PBEsol predicts that a germanium substitutional on gallium (Ge_Ga) (14-fold site) in Ir₃PtGa₄ (space group P4/mmm) (1 out of 16) has a DOS within ~0.4 eV of EF of 0.265 states/eV per atom.

PBEsol gives a silicon substitutional on arsenic (Si_As) in BaCu₄As₂ (space group R3̄m) (1 out of 8) a DOS within ~0.4 eV of EF of 0.312 states/eV per atom.